First-principles data

Σ3 (112) symmetric tilt grain boundary about the [1-10] axis in CsCl-type RuAl, with Ti substituting for Ru, solute coverage 1.15 atoms/nm² | r²SCAN | shortest Ti-Ru distance: 2.36 Å | shortest Ti-Al distance: 2.63 Å | Bader charge of the Ti solute: 1.28 e | expansion normal to the boundary, relative to the clean one: 0.02 Å
Co at the (11-22)[1-100] symmetric tilt boundary in hexagonal close-packed Ru, solute coverage 1.06 atoms/nm² | RPBE (remark: the same calculation in r2SCAN missed its lab check) | segregation energy from its most stable site in bulk Ru (negative if bound) (most stable site): -0.10 eV
the aqueous cleavage of the Si-Ge bond of Si(GeH3)(OH)2-GeH3 (a cluster model of SiGe) by two HF, 3 further explicit waters, etchant at 1 mol/L, its parts already together, associative path | ωB97M-V/SMD//B3LYP-D4 (remark: this method missed its lab check; the change with temperature is unreliable; ωB97M-V's barriers for Ge and SiGe are far above those from measured etch rates) | Gibbs energy barrier at 80 °C (largest rise from the reactants or any minimum reached first): 74.1 kJ/mol | log10 of the Eyring rate per bond in s⁻¹ (80 °C, 1 mol/L of preassociated etchant): 1.9
heavily Si-doped GaN (P6₃mc) at a doping level of 6.1×10²⁰ cm⁻³ (1.39% of Ga replaced), periodically doped with neutral impurities, r2SCAN cell parameters from before doping, excluding SOC | r²SCAN (remark: not checked against measurements) | Fermi level above the conduction band edge (undoped host with as many electrons in rigid bands): 0.968 eV | density of states at the Fermi level (undoped host with as many electrons in rigid bands): 1.3e+21 per eV per cm³
B-Ta2O5, Ti_Ta | G0W0@r2SCAN + r2SCAN relaxation energies (remark: less sure for a partly filled d or f shell; the host's gap is unsure; not converged with the cell's size; not checked against measurements) | transition level above valence band (-1/-2): 4.63 eV
gaseous Al(CH2CHCH2)(C2H5)2 | PBE0-D3(BJ) | shortest Al-C distance (centre to ligand): 1.973 Å | longest Al-C distance (centre to ligand): 2.323 Å | intrinsic atomic orbital charge on the central Al: 1.05 e | Bader charge on the central Al: 2.28 e
methylated amorphous SiO2 (a model of SiOCH), with 2.8 Si-CH3 and 1.4 OH per nm², reaction O-H* + Ru(tmm)(CO)3 → O-Ru(CO)3(tmm·H)* (Ru(tmm)(CO)3 = tricarbonyl(trimethylenemethane)ruthenium) at a full inhibitor layer of butyltrihydroxysilane (bound by Si(nBu)(OH)3 → SiC4H11O3* + H*; 2.8 per nm²), less one molecule per cell,, 1.45 nm² cell | r2SCAN+rVV10 (remark: not checked against measurements; a surface atom is drawn up, over an unknown barrier; one patch of a glass that a learned potential made; the slab may have a lower form) | reaction energy (from the separated reactants to the adsorbed products): -0.27 eV
porous organosilicate glass (SiCOH) with two methyl groups to three Si (modelled as Si27C18O45H54), one H2 molecule | r2SCAN on r2SCAN+rVV10 geometries (remark: not checked against measurements; the glass is a bond-switching model) | solution energy at the lowest site (from the free gas, negative if bound, median over 5 cells): -0.03 eV
InGaZnO4 in the amorphous state, O atom (bonded to 2 In, 1 Ga and 1 Zn; 3.78 Å from the defect) at interstitial H (charge +1; as a hydroxyl; nearest metals Zn at 2.2 Å, Ga at 2.4 Å, In at 2.7 Å, Ga at 2.8 Å and In at 2.9 Å) | LAK on r2SCAN geometries (remark: such values missed their lab check; a learned potential made the glass) | quadrupole coupling C_Q of ¹⁷O: -2.89 MHz
wurtzite AlN, Ge_Al, defect charge of -1 | r²SCAN | on-site force constant of Ge (softest direction): 11.9 eV/Å² | on-site force constant of Ge (intermediate direction): 11.9 eV/Å² | on-site force constant of Ge (stiffest direction): 16.6 eV/Å²
Ti at the Σ3 (112)[1-10] coherent twin boundary in bcc Mo, solute in place of Mo, solute density per area 1.37 nm⁻² | r²SCAN (remark: the solute's site lies off the boundary plane) | shortest Ti-Mo distance: 2.75 Å | Bader charge of the Ti solute: 1.21 e | expansion normal to the boundary, relative to the clean one: 0.00 Å
gaseous VOCl2, name: dichlorooxovanadium | binary-encounter-Bethe (BEB) theory on Hartree-Fock orbitals with an ωB97M-V threshold (remark: not checked against measurements; its ionization threshold is unsure; Hartree-Fock's electronic state may differ from DFT's) | electron-impact ionization rate coefficient (Maxwellian electrons, kT = 2 eV): 1.4e-16 m³/s | electron-impact ionization rate coefficient (Maxwellian electrons, kT = 3 eV): 1.4e-15 m³/s | electron-impact ionization rate coefficient (Maxwellian electrons, kT = 5 eV): 1.1e-14 m³/s | electron-impact ionization rate coefficient (Maxwellian electrons, kT = 10 eV): 6.4e-14 m³/s